When Ti8Pd2CoCu in C2/m, #12 is calculated with OFR2 (remark: doubtful: it includes the strain energy of another functional's geometry), the energy of mixing from Ti4PdCu and Ti4PdCo in the Cmmm structure is 5.973 meV/atom.